Calculated properties

clinopyroxene MgGeO3 in C2/c, at 4.5 GPa / rev-vdW-DF2 / electron effective mass m* 0.35 m_0
ordered CdSe0.5Te0.5 in P-4m2 / B3PW91 / computed minimum direct band gap 1.387 eV
Ta2W3 in Fmmm, +2% [100] uniaxial strain / PBEsol / lattice parameter a 3.244 Å / cell length b 4.529 Å / cell parameter along the c axis 22.46 Å / crystal density 18.39 g/cm³ / average nearest-neighbor distance ⟨d_NN⟩ 2.741 Å / shortest Ta nearest-neighbour distance 2.782 Å
Pd3Cu in Cmmm, biaxially strained by +0.8% in the (001) plane / PBEsol / average DOS within approximately ±0.2 eV of the Fermi level 1.124 states/eV per atom / average band velocity magnitude at E_F 3.335 10⁵ m/s / half-trace of the in-plane stress tensor (compression negative) 2.506 GPa
V3Co2NiSi3 in P3m1 / PBE / volume per atom 14 Å3/atom
Hf3ZrO8 in P-42m, +1% biaxial strain in the (001) plane / PBEsol / lattice parameter a 5.086 Å / cell parameter along the c axis 5.121 Å / crystal density 9.460 g/cm³ / average nearest-neighbor distance ⟨d_NN⟩ 2.066 Å / longest O bond length in the first coordination shell 2.095 Å / strain along the (001) plane normal -0.420 %
PtWSe4 in P2/m / LDA / average DOS within approximately ±0.2 eV of the Fermi level 0.550 states/eV per atom
RbCl in Pm-3m, biaxially strained by +1% in the (111) plane / AM05 / computed minimum direct band gap 4.816 eV [expt.: unstrained RbCl (rocksalt, Fm-3m): band gap = 8.2 eV (80 K, direct, Γ15(3/2)-Γ1 interband threshold, optical absorption)]
NiFe in R-3m / PBEsol / lattice parameter a 2.470 Å / cell parameter along the c axis 12.21 Å / crystal density 8.847 g/cm³ / average nearest-neighbor distance ⟨d_NN⟩ 2.470 Å [expt.: NiFe (tetrataenite, P4/mmm): density = 8.275 g/cm³ (calculated from cell)]
Ti2NbCN2 in Imm2 / PET-MAD-S 1.6 (machine-learned potential) / volume per atom 10 Å3/atom
Mg2ZrGeO6 in Pmm2 / LDA / computed minimum direct band gap 2.804 eV
ordered ZnGe0.5Si0.5N2 in P21, +4.5% [001]/[010] shear strain / r2SCAN / electron effective mass m* 0.27 m_0
MnSiSb2 in P3m1, biaxially strained by -1.5% in the (0001) plane / PBEsol / magnetic moment per atom 0.8 μB/atom
MgZn5O6 in P31m / optB88-vdW / computed minimum direct band gap 1.119 eV
Ir2CoAl3 in C2/m, +1.2% uniaxial strain along [010] / PBE / magnetic moment per atom 0.0 μB/atom
Cd2SSe in Cm / r2SCAN / computed bandgap energy 1.2 eV